Simulation summary

LAK on r²SCAN geometries gives a Ga atom (bonded to 5 O; 3.89 Å from the defect) at an O vacancy with one H 2.0 Å away (charge -1; as H on metal; the missing O was bonded to 2 Ga and 2 Zn; the metals nearest to the vacant site are Ga at 1.5 Å, Zn at 1.6 Å, Ga at 2.0 Å, Zn at 2.7 Å and Zn at 2.8 Å) in amorphous Ga-Zn-O with Ga:Zn = 2:1 (remark: such values missed their lab check; a learned potential made the glass; metals trap two of the electrons) a ⁷¹Ga QCC (C_Q) of 24.0 MHz. r2SCAN predicts that a Ga atom (bonded to 5 O; 3.08 Å from the defect) at interstitial H (charge -1; as H on metal; nearest metals Zn at 1.7 Å, Ga at 1.7 Å, Zn at 2.8 Å, Ga at 3.1 Å and Ga at 3.1 Å) in amorphous Ga-Zn oxide (Ga:Zn = 5:1) (remark: such values missed their lab check; a learned potential made the glass; usually not the lowest form at this charge) has a ⁷¹Ga QCC (C_Q) of -17.7 MHz and a η (EFG) of 0.75. HSE06 on r²SCAN geometries gives a Ga atom (bonded to 6 O; to 5 O without the defect; 3.90 Å from the defect) at interstitial H (charge -1; as H on metal; nearest metals Ga at 1.5 Å, Ga at 2.2 Å, Ga at 2.7 Å, Ga at 2.8 Å and Ga at 2.9 Å) in amorphous form of Ga₂O₃ (remark: such values missed their lab check; a learned potential made the glass; usually not the lowest form at this charge) a ⁷¹Ga QCC (C_Q) of -10.9 MHz. HSE06 on r²SCAN geometries predicts that a Ga atom (bonded to 4 O; 2.61 Å from the defect) at interstitial H (charge -1; as H on metal; nearest metals Ga at 1.5 Å, Ga at 2.6 Å, Ga at 2.6 Å, In at 2.9 Å and Zn at 3.2 Å) in a-In–Ga–Zn–O with cation ratio In:Ga:Zn = 1:4:1 (remark: such values missed their lab check; a learned potential made the glass; usually not the lowest form at this charge; includes a lasting rearrangement of the glass) has a ⁷¹Ga QCC (C_Q) of 15.0 MHz.